First-principles data

Y2Zr2O7 (Fd-3m), +2.4% uniaxial strain along [001] by DFT-r2SCAN → theoretical band gap E_g 3.34 eV